CdInSbTe in Pmn2₁ | a search for surface states (r2SCAN+rVV10) (remark: a narrow gap among heavy atoms, without spin-orbit coupling) | calculated part of the gap that surface states fill 0.01 eV | calculated reach of filled surface states into the gap 0.01 eV | calculated reach of empty surface states into the gap 0.00 eV
BiCdClO₂ in P2₁/m | r2SCAN+rVV10 | magnetic moment 0.00 μB/atom
GaHgSbTe in R3m | HSE06+D3 | calculated band gap 0.43 eV
Ca₄Nb₂O₉ in P2₁/c | DFT-r2SCAN | magnetic moment 0.00 μB/atom